Computed values

According to rev-vdW-DF2, the bond-breaking step HCOOH* → HCO* + OH* on Ru(0001) with a pre-adsorbed (Cp) layer of 1.3 nm⁻² (in-plane cell area 1.59 nm²) (remark: this method missed its lab check on clean surfaces' barriers) has an activation barrier from the adsorbed reactant of 0.21 eV.
At the ωB97M-V//ωB97X-D3(BJ) level, dissociative electron attachment to SiCl3N(SiMe3)2 in the gas phase yielding neutral SiCl3 and the N(SiMe3)2⁻ anion (hmds: bis(trimethylsilyl)amido) (remark: not checked against measurements) shows a thermochemical threshold energy at 0 K of 2.31 eV.
According to RPBE on rescaled r2SCAN geometries, a free-standing (110) nanofilm (thickness 1.12 nm) of W (space group Im-3m, cubic) (5-atomic-layer slab, ordered N adsorption on the top side at a coverage of 7 × 10¹⁴ atoms/cm², conduction along [001] at 300 K) (remark: not checked against measurements) has a ballistic conductance per width of 12.1 G₀/nm, a ballistic conductance per cross-sectional area of 0.832 ×10¹⁵ S/m², a ratio to the bulk's ballistic conductance per area of 0.923, a ratio to the bulk's conductivity (at the same constant relaxation time) of 0.622 and a ratio to the clean film's ballistic conductance (along the same crystal direction) of 0.693.
According to DD-r2SCAN, the Zr_Al–Zr_Al pair in alpha-Al2O3 (space group R-3c, rhombohedral) (ground-state structure at each charge state q) (remark: the spin is unsure; not checked against measurements) has a transition level above valence band (+1/0) of 6.76 eV, a pressure coefficient of the transition level's height above the valence band (+1/0) of 6 meV/GPa and a pressure coefficient of the transition level's depth below the conduction band (+1/0) of 44 meV/GPa.
At the r2SCAN+rVV10 level, the band of the symmetric Mo-Si stretch of SiH bonded to three Mo (one mode per cell) at the reacting site before the step SiH3* → SiH2* + H* (earlier: SiH4 dissociates at its bond to H) on bare Mo(110) (1.1 nm² cell) (remark: such values missed their lab check in r2SCAN+rVV10) shows a harmonic wavenumber of 371 cm-1 and a harmonic wavenumber with D in place of H of 356 cm-1.
At the LDA level, antipolar o-HfO2 (Pbca) with 6.25% Nd cation substitution compensated by 1.56% vacancies on the O sublattice (-2% biaxial strain relative to the polar phase's (001) plane, lowest-energy orientation for this phase, one Hf30Nd2O63 SQS cell) (remark: not checked against measurements) shows an energy relative to the polar Pca21 film of -42.0 meV per formula unit.
According to PBEsol, the band of the bend of OH bonded to Ru and Si (one mode per cell) at the reacting site after the step O-Ru(C5H5)* + H2O → O-Ru(OH)* + CpH (earlier: RuCp2 binds at O-H and loses Cp as CpH) on α-cristobalite SiO2(101) with 4.9 single silanols per nm² (1.6 nm² cell) (remark: such values missed their lab check in r2SCAN+rVV10; the product may have lower forms) has a harmonic wavenumber of 927 cm-1.
At the PBEsol + Kubo-Greenwood level, vacancies created by randomly removing Al atoms in NiAl3 (space group Pnma, orthorhombic) (6.2 defects per 100 lattice sites, i.e. 8% of the Al sublattice, static lattice, directionally averaged) (remark: the lattice partly rebuilt itself on relaxing; a cell changed shape, which a film might not allow; not fully relaxed) shows a residual resistivity of 40.5 μΩ cm and a residual resistivity per defect concentration of 6.5 μΩ cm per % of sites.
At the PBEsol level, interstitial H at the coincidence interface of B20 CoSi(001) with Ti-terminated TiN(111) (one solute atom per 1.15 nm², matched at 6:15 surface cells, rotated by 0°, TiN strained by 1.5% and -2.4%) (remark: the same calculation in r2SCAN missed its lab check; an idealized interface, with no sites tried inside the TiN; the interface was relaxed in a higher electronic state; the conductor would break within itself first) shows a Rice-Wang change in the work of separation per solute atom (negative if embrittling) (solute on the CoSi fracture surface) of 0.08 eV.
According to r2SCAN, the S_O–Si_Hf pair in m-HfO2 (charge 0, on the O site with 4 Hf at 2.14 to 2.25 Å, atom: S with 1 Si at 2.20 Å, 3 Hf at 2.50 to 2.61 Å and 4 O at 2.66 to 2.84 Å, part of the defect) has a Bader charge of S (ground state) of -1.21 e.
According to PBEsol ΔSCF on r2SCAN+rVV10 geometries, an Al atom (in C4H10AlO; bonded to O and C, and to Si of the surface) of the adsorbed product of the step Si-H* + AlMe2(OiPr) → Si-AlMe(OiPr)* + CH4 on (2×1)-reconstructed Si0.5Ge0.5(100) with each dimer atom capped by a single H (at a coverage of 0.82/nm²) (remark: its lab check passed, but had no case like this; one random arrangement of the alloy; its calibration, in a metal, may not carry over; the product may have lower forms) has a core-level Al 2p3/2 binding energy (from the vacuum level of the adsorbate-free surface, calibrated to one measured line) of 78.02 eV.
According to r2SCAN on r2SCAN+rVV10 geometries, the reaction Hf-O + H2 → Hf-H + H-O of one molecule with one Hf-O bond in amorphous HfAl2O5 (at one 2.11 Å bond picked as typical, with the attacked Hf bonded to 8 O, and the leaving O to 2 Al and 1 Hf at angles of 106° and 113° to the bond) (remark: barely checked against measurements; a learned potential made the glass; other bonds change too; probably about 0.2 eV too low, to judge by coupled cluster on molecules; the search is unsure in glasses with a metal; the attacked bond doesn't fully break) has a transition-state energy (relative to the free gas and the empty glass) of 2.49 eV and an activation barrier (from the molecule's lowest state beside the bond) of 0.97 eV.
According to collision-limit rate theory on ωB97M-V//ωB97X-D3(BJ), the bimolecular gas-phase insertion step GeH2 + HfF4 → Hf(GeH2F)F3 (remark: this method missed its lab check on rates; no saddle was found, and the real rate may be far lower; may be far slower at low pressure; the bond is only partly broken in the product) has a log10 of an upper bound on the reaction probability per collision (400 °C, high-pressure limit) of -0.1.
According to ωB97M-V/SMD//B3LYP-D4, the second intermediate in the aqueous cleavage of the Si-Si bond of Si(OH)3-SiH2PH2 (a cluster model of phosphorus-doped silicon) by water (3 further explicit waters, in pure water, associative path; at this point: with the bond broken and a new group on the center) has an intrinsic atomic orbital charge on the central Si of 1.95 e and an intrinsic atomic orbital charge on the leaving Si of -0.16 e.
According to r2SCAN, a free-standing 0.98 nm diameter [100] nanowire of Rh (space group Fm-3m) (21 atoms per repeat) (remark: magnetic here, unlike the bulk, perhaps spuriously; functionals differ widely on its moments; another spin state competes) has a density of states at the Fermi level of 1.36 states/(eV atom).
At the r2SCAN level, a free-standing (111) nanofilm (thickness 0.76 nm) of CoSi (space group P2_13, cubic) (12 atomic layers, inequivalent faces, top face Co-terminated and cut 0.71 Å above the next Si layer, ordered N overlayer of 3 atoms/nm² on the top face, T = 300 K, transport along [10-1]) (remark: not checked against measurements; magnetic here, unlike the bulk, perhaps spuriously; functionals differ widely on its moments) shows a ballistic conductance per width (Fermi level shifted by -0.2 eV) of 1.83 G₀/nm, a ballistic conductance per width (Fermi level shifted by -0.1 eV) of 1.18 G₀/nm, a ballistic conductance per width (Fermi level shifted by +0.1 eV) of 1.47 G₀/nm and a ballistic conductance per width (Fermi level shifted by +0.2 eV) of 1.25 G₀/nm.
At the optB88-vdW//rev-vdW-DF2 level, CH(ads) on Si-terminated t-WSi2(112) (N precoverage = 12.1 nm⁻²) (in-plane cell area 1.24 nm²) (remark: the same calculation in rev-vdW-DF2 missed its lab check on clean surfaces; the surface itself rearranges; the layer rearranges into a higher form than its reference, and a lower one may exist; the layer has a lower arrangement that the search missed; may include a further rebuilding of the surface) shows a formation energy (against CH4(g) and H2(g)) of 0.90 eV and a change in adsorption energy from the clean surface (positive if weaker) of 0.15 eV.
According to r2SCAN+rVV10, the etch step (*Si)(*SiH)Si(OH)2 + H2O(g) + H2O(g) → (*SiH)Si(OH)3 + *SiH + H2O(g) (H2O breaking the Si-Si back bond, with a second H2O as the proton's relay; once the site has reacted with 1 H2O) on slab of Si(110) whose top-layer atoms are each capped with one H (simulation cell of 1.25 nm²) has a length of the new Si-O bond in the product of 1.64 Å and a length of the new Si-H bond in the product of 1.49 Å.
According to PBEsol ΔSCF on r2SCAN+rVV10 geometries, a Si atom (in SiH3; bonded to 3 H, and to O and 2 Cu of the surface) of reacted Si2H6 (split into SiH3 (on Cu and O) and SiH3 (on Cu)) on clean Cu2O(111) surface (at a coverage of 0.81/nm²) (remark: not checked against measurements; another termination may be more stable; the surface is metastable, as it has a lower form; includes a rearrangement of the slab; other products may be lower) has a core-level Si 2p3/2 binding-energy shift (relative to Si bonded to 3 H and Si in gaseous Si2H6) of -0.07 eV.
At the LAK with a full core hole on r2SCAN geometries level, the O atom (of those within 4 Å) whose 1s level changes most at an O vacancy (charge +2) in a-In–Ga–Zn–O with cation ratio In:Ga:Zn = 1:1:2 (remark: such values missed their lab check; a learned potential made the glass; some sites aren't minima in HSE06; most sites include a lasting rearrangement of the glass) shows a shift of the onset of the O K-edge absorption (relative to the same atom without the defect, mean over the 3 sites where it's bonded to 2 In and 2 Zn) of -0.01 eV, a shift of the onset of the O K-edge absorption (relative to the same atom without the defect, mean over the 3 sites where it's bonded to 1 In, 1 Ga and 1 Zn) of -0.55 eV, a shift of the onset of the O K-edge absorption (relative to the same atom without the defect, mean over the 5 sites where it's bonded to 1 In, 1 Ga and 2 Zn) of -0.27 eV, a shift of the centroid of the O K-edge absorption (relative to the same atom without the defect, mean over 35 sites) of -0.04 eV, a shift of the centroid of the O K-edge absorption (relative to the same atom without the defect, lowest of 35 sites) of -0.66 eV and a shift of the centroid of the O K-edge absorption (relative to the same atom without the defect, highest of 35 sites) of 0.60 eV.
At the PBEsol on HSE06 geometries level, Cr on Ga's site in zinc-blende GaP (space group F-43m) (charge -2, spin 5/2, about Td symmetry, nucleus: Ga with 4 P at 2.35 to 2.36 Å, 7.72 Å from the atom with the most spin, mean of 12 alike) shows a net spin on the atom (in its Voronoi cell) of 0.005 electrons.
According to HSE06 on r2SCAN+rVV10 geometries, sphalerite-structure Al0.67Sc0.33N:(Ca,Ti) with 8.33 at.% Ca and 8.33 at.% Ti relative to all cations (zero stress, one Al24Sc16Ti4Ca4N48 special quasirandom structure (SQS)) (remark: this method missed its lab check) has a calculated band gap (counting any defect levels) of 2.93 eV.
According to r2SCAN, a Ga atom (bonded to 4 O; 2.59 Å from the defect) at interstitial H (charge -1; as a hydroxyl; nearest metals Zn at 2.4 Å, In at 2.6 Å, Ga at 2.6 Å, Ga at 2.6 Å and Zn at 2.7 Å) in a-In–Ga–Zn–O with cation ratio In:Ga:Zn = 1:3:6 (remark: such values missed their lab check; a learned potential made the glass; metals trap two of the electrons, and in HSE06 such forms are almost never as stable as charge +1) has a quadrupole coupling C_Q of ⁷¹Ga of -7.5 MHz and a field-gradient asymmetry η of 0.78.
According to r2SCAN, HfSiO4/Si(001) interface with a nearby oxygen vacancy (0.4 Å into the amorphous HfSiO4 from interface 1, the upper (001) face of Si against HfSiO4, total charge +2, reaction: H in the O vacancy + H on a nearby anion → the vacancy + H2) (remark: one path at one site in one model; the reactants have a lower arrangement; only H's modes are counted; not checked against measurements) has a zero-point correction to the forward barrier (with hydrogen) of -0.152 eV, a zero-point correction to the forward barrier (with deuterium) of -0.107 eV, a zero-point correction to the reverse barrier (with hydrogen) of -0.020 eV, a zero-point correction to the reverse barrier (with deuterium) of -0.014 eV, a zero-point correction to the reaction energy (with hydrogen) of -0.131 eV and a zero-point correction to the reaction energy (with deuterium) of -0.093 eV.
At the PBEsol level, gallium atoms randomly occupying aluminum lattice sites in AlNi (space group Pm-3m, cubic) (50% of Al sites, equivalent to 25.0 per 100 total lattice sites) shows a shortest distance from Al to the nearest Al of 2.84 Å, a shortest distance from Al to the nearest Ga of 2.84 Å, a shortest distance from Al to the nearest Ni of 2.46 Å, a shortest distance from Ga to the nearest Ga of 2.85 Å, a shortest distance from Ga to the nearest Ni of 2.46 Å and a shortest distance from Ni to the nearest Ni of 2.83 Å.
At the optB88-vdW//rev-vdW-DF2 level, the elementary step NH3* → NH2* + H* on CoAl(110) (Al/Co termination, AlCl precoverage 6.6 nm⁻²) (in-plane cell area 0.91 nm²) (remark: the same calculation in rev-vdW-DF2 missed its lab check on clean surfaces' barriers; any barrier to entering the layer is left out) shows an energy of the transition state relative to the gas-phase reactant of 0.24 eV.
At the PBE0-D3(BJ) on r2SCAN+rVV10 geometries level, the reaction Al-O + NH3 → Al-NH2 + H-O of one molecule with one Al-O bond in non-crystalline LaAlO3 (at a representative 1.81 Å Al–O bond, attacked Al coordinated by 4 O, leaving O by 2 Al and 2 La at 94°, 97° and 158° to the bond) (remark: barely checked against measurements; a learned potential made the glass; other bonds change too; probably about 0.2 eV too low, to judge by coupled cluster on molecules; the search is unsure in glasses with a metal; includes the molecule's move from another atom, where it may react more easily; the attacked bond doesn't fully break) shows an activation barrier (from the molecule's lowest state beside the bond) of 1.61 eV.
At the r2SCAN+rVV10 level, a lone Mg adatom at a square-microfaceted A step on Al(111) (remark: this method missed its lab check on metal adatoms) shows an adsorption energy at the step's foot, from the free atom (negative if bound) of -1.950 eV.
According to rev-vdW-DF2, the band of the Si-O stretch of OH bonded to Si (the higher in wavenumber of 2 such; one mode per cell) on β-Si3N4(0001) functionalized with OH at 6.0/nm² and NH at 6.0/nm² (in-plane cell area of 1.5 nm²) has a mean length of the stretching bonds of 1.645 Å.
According to ωB97M-V//ωB97X-D3(BJ), the gas-phase dissociation SbH2(OSiMe3)⁺ (in loosely held pieces) → SbH2 + OSiMe3⁺ (rearranged) (remark: not checked against measurements) has a dissociation energy at 0 K of 1.03 eV.
According to PBE0-D3(BJ) on r2SCAN+rVV10 geometries, one Kr atom in carbon-doped oxide (SiCOH) with one CH3 per Si (amorphous Si22C22O33H66 model) (site of lowest insertion energy in one supercell, nearest atom of the unperturbed glass 2.41 Å from its center, tightest contact Kr–H 2.82 Å) (remark: not checked against measurements; the glass is a bond-switching model) has a solution energy (from the free gas, negative if bound) of -0.15 eV.
At the r2SCAN-D4/SMD//B3LYP-D4 with 12 explicit outer waters level, the [NiCl4(H2O)2]¹⁻/²⁻ couple in aqueous solution (remark: the method's mean absolute error on like measurements is 0.30 V; a species may have a lower form) shows a standard reduction potential vs SHE of 1.64 V.